Calculated properties

When F on C's site next to Sc on Si's site in 4H-SiC (P63mc) (4H polytype, charge +1, spin 1/2, on the hexagonal site of C and the quasi-cubic site of Si, about Cs symmetry, nucleus: Si with 4 C at 1.87 to 1.90 Å, 2.89 Å from the atom with the most spin) is calculated with DD-PBE0 on HSE06 geometries (remark: the isotropic part lacks core polarization), the ²⁹Si a$_{iso}$ is -38.9 MHz and the anisotropic ²⁹Si hyperfine constant b (A∥ = a + 2b) is -3.60 MHz.
We ran HSE06 on silicon-site palladium (Pd$_{Si}$) in zinc-blende Si$_{0.5}$Ge$_{0.5}$ (an ordered alloy, charge +1, spin 1/2, about C3v symmetry, nucleus: Si with 4 Ge at 2.40 Å, 5.99 Å from the atom with the most spin, mean of 3 alike) (remark: sensitive to the k-mesh; the isotropic part lacks core polarization) and found that its ²⁹Si a$_{iso}$ is -7.59 MHz and its anisotropic ²⁹Si hyperfine constant b (A∥ = a + 2b) is -1.88 MHz.
When the bismuth-platinum pair (Bi$_{Si}$–Pt$_{Si}$) in diamond cubic Si (charge 0, spin 1/2, about Cs symmetry, nucleus: Si with 4 Si at 2.35 to 2.36 Å, 3.47 Å from the atom with the most spin) is calculated with r²SCAN on HSE06 geometries (remark: the ground state is unsure; the isotropic part lacks core polarization), the ²⁹Si a$_{iso}$ is -21.9 MHz and the anisotropic ²⁹Si hyperfine constant b (A∥ = a + 2b) is -2.86 MHz.
When Pd on Si's site in β-Si3N4 (P63/m) (charge -2, spin 1, about Cs symmetry, nucleus: Si with 4 N at 1.66 to 1.75 Å, 3.19 Å from the atom with the most spin, mean of 2 alike) is calculated with HSE06 (remark: the isotropic part lacks core polarization), the ²⁹Si a$_{iso}$ is 4.25 MHz and the anisotropic ²⁹Si hyperfine constant b (A∥ = a + 2b) is -0.66 MHz.
We ran HSE06 on the lanthanum-silicon pair (La$_{Hf}$–Si$_{Hf}$) in hafnon (HfSiO$_4$) (charge -2, spin 1/2, about C1 symmetry, nucleus: Si with 3 O at 1.71 to 1.77 Å, part of the defect and with the most spin) (remark: the isotropic part lacks core polarization) and found that its ²⁹Si a$_{iso}$ is -2477 MHz and its anisotropic ²⁹Si hyperfine constant b (A∥ = a + 2b) is -51.6 MHz.
We ran HSE06 on silicon-site phosphorus (P$_{Si}$) in zircon (ZrSiO$_4$) (charge -2, spin 1/2, about C1 symmetry, nucleus: Si with 4 O at 1.66 to 1.74 Å and 1 P at 2.45 Å, 2.45 Å from the atom with the most spin) (remark: this charge is never the stable one; the isotropic part lacks core polarization) and found that its ²⁹Si a$_{iso}$ is -40.0 MHz and its anisotropic ²⁹Si hyperfine constant b (A∥ = a + 2b) is -4.59 MHz.
We ran r²SCAN on HSE06 geometries on the oxygen-silicon pair (O$_{N}$–Si$_{B}$) in h-BN (at the measured lattice, charge -1, spin 1/2, about C1 symmetry, nucleus: Si with 2 N at 1.76 to 1.78 Å, part of the defect and with the most spin) (remark: this charge is never the stable one; the isotropic part lacks core polarization) and found that its ²⁹Si a$_{iso}$ is -262 MHz and its anisotropic ²⁹Si hyperfine constant b (A∥ = a + 2b) is -68.4 MHz.